Computed values

crystal, space group, method, remark, enthalpy of formation [eV atom⁻¹]
TiSn4C5, P3m1, LDA, doubtful: it includes the strain energy of another functional's geometry, 0.63
Ca2SnO4 (dicalcium stannate), #70, AM05, doubtful: it includes the strain energy of another functional's geometry, -2.32
In2B4AsPSb4, Cm, PBEsol, -, 0.25
Fe2Pt3Co2, C2/m, PBEsol, -, -0.07
PdIrGe2Si2, #166, r²SCAN-L, doubtful: it includes the strain energy of another functional's geometry, -0.12
Pb5SSe3Te, #107, LAK, doubtful: it includes the strain energy of another functional's geometry, -0.64
PtIrBa2Se6, #225, BLYP, -, -0.74
PtPu, #63, LDA, doubtful: it includes the strain energy of another functional's geometry, -0.72
WLaO4, #88, PBEsol, "doubtful: a missing or small moment may come from starting with too little spin, or none", -2.66
InRb2H5, #123, PBEsol, -, -0.09
Sn2SSeTe2, #1, r2SCAN, doubtful: it includes the strain energy of another functional's geometry, -0.22
Ag2AlRu6Nb3, #71, TM, doubtful: it includes the strain energy of another functional's geometry, -0.11